Simulation summary

Task: estimate the optB88-vdW on rev-vdW-DF2 geometries result for an ordered monolayer of the thiol C11H25NS (R-SH → RS* + ½ H2, R = 11-aminoundecyl) on bare Al(111) (4.15 molecules per nm², 2 per cell) (remark: not checked against measurements; noisy by about 0.05 eV).
Answer: WF of the uncoated surface 4.21 eV

Task: estimate the BEEF-vdW on rev-vdW-DF2 geometries result for an ordered monolayer of the thiol C6H6S (R-SH → RS* + H*, R = phenyl, H* on a surface anion) on bare RuO2(110) (2.55 molecules per nm², 1 per cell) (remark: not checked against measurements; r2SCAN+rVV10's magnetism here may be an artefact).
Answer: WF of the uncoated surface 5.78 eV